Computed values

r2SCAN predicts that SiC (F-43m) (in hydrostatic tension) has a d(Si–C) of the most stretched bond at mean linear strain ε = 0% of 1.886 angstrom, a d(Si–C) of the most stretched bond at mean linear strain ε = 0.8% of 1.901 angstrom, a d(Si–C) of the most stretched bond at mean linear strain ε = 2% of 1.923 angstrom, a d(Si–C) of the most stretched bond at mean linear strain ε = 4% of 1.961 angstrom, a d(Si–C) of the most stretched bond at mean linear strain ε = 6% of 1.999 angstrom and a d(Si–C) of the most stretched bond at mean linear strain ε = 8% of 2.037 angstrom.